DFT results

RPBE predicts that Zn at the Σ5(001) twist GB in fcc Rh (1.38 at/nm² of solute) (remark: the same calculation in r2SCAN missed its lab check) has an impurity segregation energy at its preferred segregation site, relative to its preferred site in bulk rhodium (negative if bound) of -0.21 eV.
PBEsol gives diffusive transport of hafnium along the Rh(111)/TiN(111) coincidence interface (TiN terminated by Ti) (16:13 coincidence cell, rotation angle 13.9°, TiN strained by -0.4% and -0.4%) (remark: the same calculation in r2SCAN missed its lab check; an idealized interface; metastable, as the host can rebuild around the defect) a solute segregation energy from the preferred site in bulk rhodium (negative for binding) of 0.00 eV.